First-principles data

Ag2 Sr1 Te2(101̄1) surface (space group P3̄m1, trigonal), 7.1 Å film by r2SCAN meta-GGA -> surface energy σ 0.20 J/m2
Cs2 K2 O4 Os1(010) surface (space group C2/m, monoclinic), 6.4 Å film by AM05 (remark: doubtful: it includes the strain energy of another functional's geometry) -> surface energy σ 0.35 J/m2
Cr1 Rh1(110) surface (space group P4/mmm, tetragonal), 7.4 Å film by DFT-LDA (remark: doubtful: it includes the strain energy of another functional's geometry) -> surface energy σ 4.11 J/m2
Sc5SiS5 (space group C2/m), (100) surface, 11.0 Å film by r²SCAN+D3(BJ) -> surface energy σ 1.79 J/m2
B2 Ir1(100) surface (space group Pmmn, orthorhombic), 7.8 Å film by HSE12s (remark: doubtful: it includes the strain energy of another functional's geometry) -> surface energy σ 2.03 J/m2
Ag4 Zr1(001) surface (space group Immm, orthorhombic), 21.8 Å film by SevenNet-0 (machine-learned potential) -> surface energy σ 0.95 J/m2
Au4 Cu1 Ga2 Sr1(101̄0) surface (space group R3̄m, rhombohedral), 5.1 Å film by DFT (PBEsol) -> surface energy σ 0.77 J/m2
Co4 Ni1 Pd1(112̄0) surface (space group P6̄m2, hexagonal), 6.3 Å film by r2SCAN meta-GGA -> surface energy σ 2.18 J/m2
Ag1 Au2 Ga2 Sc1(112̄0) surface (space group P3̄m1, trigonal), 6.7 Å film by r²SCAN+SOC (remark: doubtful: it includes the strain energy of another functional's geometry) -> surface energy σ 1.18 J/m2
Ag1 Au2 Zn1(110) surface (space group P4/mmm, tetragonal), 4.2 Å film by WC (remark: doubtful: it includes the strain energy of another functional's geometry) -> surface energy σ 1.30 J/m2
Ag1 B1 S2(001) surface (space group C2/c, monoclinic), 9.2 Å film by r2SCAN meta-GGA -> surface energy σ 0.32 J/m2
Cd2 Eu1 Sb2(0001) surface (space group P3̄m1, trigonal), 22.3 Å film by r2SCAN meta-GGA -> surface energy σ 0.40 J/m2
Cd1 Hg1 Mg1 Te3(010) surface (space group Cm, monoclinic), 9.2 Å film by SCAN+rVV10 (remark: doubtful: it includes the strain energy of another functional's geometry) -> surface energy σ 0.32 J/m2
AuGaS2 (space group Cc), (010) surface, 8.4 Å film by r2SCAN meta-GGA -> surface energy σ 0.35 J/m2
Ag3 Pd1(101̄1) surface (space group P6₃/mmc, hexagonal), 10.1 Å film by r²SCAN+D3(BJ) -> surface energy σ 1.61 J/m2
HfNb5C4 (space group C2/m), (100) surface, 19.9 Å film by HSEsol (remark: doubtful: it includes the strain energy of another functional's geometry) -> surface energy σ 2.53 J/m2